First-principles data

Compound  Case  Method  Remark  Activation energy [eV]  Reverse activation barrier measured from the adsorbed final state [eV]
H/Si(001)-(2×1) with ε∥ = +1.5%  reaction H* + H* → H2(g) (recombinative desorption) with one atom from each of two neighbouring top atoms that aren't dimerised (SiH-H and SiH-H), slab model with a 2.44 nm² lateral cell  RPBE//r2SCAN+rVV10  r2SCAN+rVV10 missed its lab check on barriers; a lower path may exist  2.60  2.65